Computed values

Calculations on bulk InAs (F-43m) in which 3.12% of the indium sites are occupied by lead (impurity density 5.6×10²⁰ cm⁻³) (ordered doping with neutral centers, lattice parameters constrained to undoped r2SCAN+rVV10 values, excluding spin-orbit coupling) with TASK on r²SCAN geometries (remark: not checked against measurements; its carriers are neither clearly free nor bound) yield a M<sub>tot</sub> per dopant of 0.82 μB, a magnetic moment of the lead atom of 0.12 μB and a magnetization on the sites adjacent to Pb of 0.33 μB.
Calculations on P-4m2 Si<sub>3</sub>Ge with 2.5×10²⁰ N atoms/cm³ occupying 2.08% of the Ge positions (ordered alloy, periodic neutral dopants, undoped r2SCAN lattice, site symmetry m, no SOC) with r2SCAN (remark: not checked against measurements; another form is close in energy, and other methods may prefer it) yield a M<sub>tot</sub> per dopant of 1 μB, a magnetic moment of the nitrogen atom of 0.05 μB and a magnetization on the sites adjacent to N of 0.23 μB.
Calculations on bulk InP (F-43m) in which 1.56% of the indium sites are occupied by lead (impurity density 3.1×10²⁰ cm⁻³) (ordered doping with neutral centers, lattice parameters constrained to undoped r2SCAN+rVV10 values, excluding spin-orbit coupling) with TASK on r²SCAN geometries (remark: not checked against measurements) yield a M<sub>tot</sub> per dopant of 0.96 μB, a magnetic moment of the lead atom of 0.16 μB and a magnetization on the sites adjacent to Pb of 0.46 μB.
Calculations on HfS<sub>2</sub>:As (space group P-3m1) with As substituting 2.08% of S, [As_S] = 6.2×10²⁰ cm⁻³ (layered bulk, neutral dopants in a periodic supercell, undoped r2SCAN+rVV10 lattice parameters, without SOC) with LAK on r²SCAN+rVV10 geometries (remark: not checked against measurements) yield a M<sub>tot</sub> per dopant of 1 μB, a magnetic moment of the arsenic atom of 0.31 μB and a magnetization on the sites adjacent to As of 0.06 μB.
Calculations on R3m-structured InGaZnO4 with 7.7×10²⁰ Pb atoms per cubic centimeter in place of 6.25% of its In atoms (crystal with separate Ga and Zn layers, neutral dopants in a periodic supercell, undoped r2SCAN lattice parameters, without SOC) with LAK on r²SCAN geometries (remark: not checked against measurements; its carriers are neither clearly free nor bound) yield a M<sub>tot</sub> per dopant of 0.99 μB, a magnetic moment of the lead atom of 0.32 μB and a magnetization on the sites adjacent to Pb of 0.60 μB.